Computed values

SrMg₂VF₈ [Cmmm, orthorhombic]; HSE; ε_inf: 2.06; RI: 1.44; birefringence magnitude: 0.042; sub-gap reflectivity R: 0.032; high-frequency polarizability α∞: 9.86 Å³ per formula unit
BaBiO₂(NO₃) [Cm, monoclinic]; r²SCAN; ε_inf: 3.38; RI: 1.84; birefringence magnitude: 0.110; sub-gap reflectivity R: 0.087; high-frequency polarizability α∞: 14.1 Å³ per formula unit; highest polar longitudinal optical phonon frequency: 1478 1/cm
RbC₄N₅ [P2₁/c, monoclinic]; HSE; ε_inf: 2.35; RI: 1.53; birefringence magnitude: 0.237; sub-gap reflectivity R: 0.044; high-frequency polarizability α∞: 12.8 Å³ per formula unit
Ca₃Ga₂N₄ [C2/m, monoclinic]; r²SCAN; ε_inf: 5.61; lattice contribution to the permittivity ε_latt: 9.67; RI: 2.37; birefringence magnitude: 0.276; sub-gap reflectivity R: 0.165; high-frequency polarizability α∞: 18.8 Å³ per formula unit
Co3(BO3)(PO4) [Cm]; HSE; ε_inf: 3.16; RI: 1.78; birefringence magnitude: 0.030; sub-gap reflectivity R: 0.078; high-frequency polarizability α∞: 13.2 Å³ per formula unit
marcasite-type ruthenium diphosphide; HSE; ε_inf: 15.1; RI: 3.88; birefringence magnitude: 0.292; sub-gap reflectivity R: 0.349; high-frequency polarizability α∞: 8.61 Å³ per formula unit
Sr₃AsN [Pnma, orthorhombic]; HSE; ε_inf: 6.74; RI: 2.60; birefringence magnitude: 0.032; sub-gap reflectivity R: 0.197; high-frequency polarizability α∞: 20.4 Å³ per formula unit
Cs₃As₅O₉ [P31m, trigonal]; HSE; ε_inf: 2.82; RI: 1.68; birefringence magnitude: 0.107; sub-gap reflectivity R: 0.064; high-frequency polarizability α∞: 34.7 Å³ per formula unit
brucite Mg(OH)2 [P-3m1]; HSE; ε_inf: 2.47; RI: 1.57; birefringence magnitude: 0.008; sub-gap reflectivity R: 0.049; high-frequency polarizability α∞: 3.08 Å³ per formula unit [measured: electronic permittivity = 2.5 (brucite, single crystal, along c, square of measured refractive index), refractive index = 1.58 (brucite, at 589 nm), size of the birefringence = 0.02 (brucite, at 589 nm, uniaxial positive)]
La₃AgSnS₇ [P6₃, hexagonal]; HSE; ε_inf: 6.43; RI: 2.54; birefringence magnitude: 0.010; sub-gap reflectivity R: 0.189; high-frequency polarizability α∞: 44.3 Å³ per formula unit
sodium cadmium phosphate [Pnma, orthorhombic]; r²SCAN; ε_inf: 2.78; lattice contribution to the permittivity ε_latt: 3.98; RI: 1.67; birefringence magnitude: 0.038; sub-gap reflectivity R: 0.062; high-frequency polarizability α∞: 7.91 Å³ per formula unit
Ba₂Y₂O₅ [P4/mmm, tetragonal]; HSE; ε_inf: 3.71; RI: 1.93; birefringence magnitude: 0.016; sub-gap reflectivity R: 0.100; high-frequency polarizability α∞: 18.4 Å³ per formula unit
Bi₂MnInO₆ [P1, triclinic]; r2SCAN+U and HSE06; ε_inf: 5.43; lattice contribution to the permittivity ε_latt: 30.9; RI: 2.33; birefringence magnitude: 0.184; sub-gap reflectivity R: 0.160; high-frequency polarizability α∞: 19.4 Å³ per formula unit
half-Heusler LiCdAs [F-43m]; HSE; ε_inf: 10.8; RI: 3.28; birefringence magnitude: 0.000; sub-gap reflectivity R: 0.284; high-frequency polarizability α∞: 11.3 Å³ per formula unit
Na₂CoSe₂ [Ibam, orthorhombic]; HSE; ε_inf: 4.78; RI: 2.19; birefringence magnitude: 0.275; sub-gap reflectivity R: 0.139; high-frequency polarizability α∞: 15.3 Å³ per formula unit
Sr₂ZnZrS₅ [Cmc2₁, orthorhombic]; r²SCAN; ε_inf: 6.00; lattice contribution to the permittivity ε_latt: 19.2; RI: 2.45; birefringence magnitude: 0.238; sub-gap reflectivity R: 0.176; high-frequency polarizability α∞: 30.8 Å³ per formula unit